Crystal & Space group & Functional & Remark & Total magnetic moment per atom [μB/atom] \\
\hline
NbVO4 & Cmmm & DFT-PBEsol & - & 0.3 \\
rhombohedral Cd2Mn3Te5 & R3m, no. 160 & DFT-PBEsol & not the ground state & 1.5 \\
orthorhombic MnFePdNi & Ama2, no. 40 & DFT-PBE & - & 1.9 \\
trigonal GdLaO3 & P3m1, no. 156 & DFT-PBEsol & - & 1.4 \\